{"formula": "KAgAl₂Br₈", "sg": "P3̄, trigonal", "xc": "r²SCAN+rVV10 shifted to the HSE06 gap", "direct optical absorption onset E_onset at 1 μm⁻¹ [eV]": 5.26, "calculated excess of the optical onset over the energy gap [eV]": 0.83, "direct optical absorption onset E_onset at 10 μm⁻¹ [eV]": 5.92, "α at 589 nm (direct transitions only) [per μm]": 0.00, "photovoltaic efficiency limit of a 0.5 μm film from direct optical transitions [%]": 0.0}
{"formula": "Cs₂Sr₃I₈", "sg": "C2/m, monoclinic", "xc": "r²SCAN+rVV10", "electron effective mass along b [m0]": 0.34, "electron effective mass perpendicular to the ab plane [m0]": 0.48, "effective mass of electrons along the crystallographic a axis [m0]": 0.52}
{"formula": "CuMnIrS₄", "sg": "Imma, orthorhombic", "xc": "r²SCAN", "Fermi-level DOS including spin-orbit effects [per eV per atom]": 0.20, "SOC-corrected cohesive energy [eV atom⁻¹]": 4.26}
{"formula": "ZrPo", "sg": "P63/mmc", "xc": "r²SCAN", "Fermi-level DOS including spin-orbit effects [per eV per atom]": 0.33}
{"formula": "AgBr5", "sg": "P21/m", "xc": "r²SCAN+rVV10", "calculated band gap [eV]": 1.61}
{"formula": "La₂SnTe", "sg": "R3̄m, rhombohedral", "xc": "r²SCAN+rVV10", "Fermi-level DOS including spin-orbit effects [per eV per atom]": 0.17}
{"formula": "CaBiCr₂O₆", "sg": "Pmn2₁, orthorhombic", "xc": "r²SCAN+U", "main component V_zz of the EFG tensor at Ca [×10²¹ V/m²]": -2.34, "(V_xx − V_yy)/V_zz at the Ca site": 0.12, "abs(C_Q) for Ca [MHz]": 2.31, "highest NQR transition frequency for Ca [MHz]": 0.494, "main component V_zz of the EFG tensor at Bi [×10²¹ V/m²]": -14.1, "(V_xx − V_yy)/V_zz at the Bi site": 0.20}
{"formula": "ScNpBr₆", "sg": "C2/m, monoclinic", "xc": "r²SCAN+rVV10", "total magnetic moment per atom [μB per atom]": 0.50}
{"formula": "strontium sulphate", "sg": "P6₄22, hexagonal", "xc": "r²SCAN", "electron effective mass m* [m0]": 0.63}
{"formula": "LaMgRu₂Ge₂", "sg": "P4mm, tetragonal", "xc": "r²SCAN", "main component V_zz of the EFG tensor at La [×10²¹ V/m²]": -7.65, "(V_xx − V_yy)/V_zz at the La site": 0.00, "abs(C_Q) for La [MHz]": 38.1, "highest NQR transition frequency for La [MHz]": 8.17, "main component V_zz of the EFG tensor at Mg [×10²¹ V/m²]": -0.31, "(V_xx − V_yy)/V_zz at the Mg site": 0.00}
{"formula": "CeMg₂Si₂", "sg": "P4/mmm, tetragonal", "xc": "r²SCAN", "real dielectric function ε_1(633 nm)": 4.9, "imaginary part of the dielectric constant at a wavelength of 633 nm": 18}
{"formula": "RbLi6BiO6", "sg": "R-3m", "xc": "r²SCAN", "electron effective mass m* [m0]": 0.54}